DFT results

| formula | case | functional | remark | infrared intensity (per cell, field normal to the surface) [km/mol] |
|---|---|---|---|---|
| (101)-oriented alpha-cristobalite SiO2 with 4.9 Q3 Si-OH surface sites per nm² | band of the rock of CH3 bonded to Si (mixed with the bend of OH bonded to Si; the highest in wavenumber of 3 such; 4 modes per cell) at the reacting site after the step O-H* + SiMe3(NMe2) → O-SiMe3* + HNMe2, 1.6 nm² cell | r2SCAN+rVV10 | not checked against measurements; the product may have lower forms | 100 |